Simulation summary

According to HISS, La5GeSe4 [I4/m] has a density of states within about 0.4 eV of the Fermi level of 0.382 states/eV per atom.
According to GGA-PBEsol, Nb_Ag^× (site 2 of 3) in tetragonal Ag6TaNbS8 [P-4m2, no. 115] (32-atom cell, chemical potentials of the pure elements) has a defect formation energy of 0.47 eV.
In the lab, CaTiO3 (β) shows a formation enthalpy of -1660.6 kJ/mol (298 K). According to HSE06, tetragonal calcium titanate has an energy of formation of -3.31 eV per atom.
According to HSE06, a (1 1 0)-oriented surface of L21 TbPd2Sn (4.7 Å thick layer) has a work function of 3.10 eV.
According to PET-MAD-S 1.6 (machine-learned potential), orthorhombic V3Mo2Ru [Cmmm, no. 65] has an energy of formation of -0.27 eV per atom.
At the HISS level, a (1 1 0)-oriented surface of tetragonal ZrCd [P4/nmm, no. 129] (8.7 Å thick layer) shows a theoretical band gap of 0.00 eV.
At the r²SCAN level, a (0 0 1)-oriented surface of epsilon-Au3In (20.5 Å thick layer) shows a mean distance to the nearest neighbour of 2.885 Å, a distance between the film's outermost nuclei of 18.71 Å and a shortest distance between two atoms of 2.831 Å.
At the HSEsol level, a (1 0 1)-oriented surface of tetragonal YCoSb2 [P4/nmm, no. 129] (7.8 Å thick layer) shows a net moment of 0.42 μB per atom.